First-principles data

CoCl₂(101̄4) slab, top Co atom (originally bonded to 5 Cl) carrying 2 H (the surface has 2 Cl fewer), 1.49 nm^2 surface supercell / r²SCAN+rVV10 (remark: a state may be metastable; includes a rearrangement of the surface) / QTAIM charge of the Co atom: 0.71 e / net Bader charge of all ligands: -0.43 e / outward displacement Δz of the cobalt atom: -1.04 angstrom / d_min(Co–surface): 2.33 angstrom / number of surface bonds retained by the Co atom: 3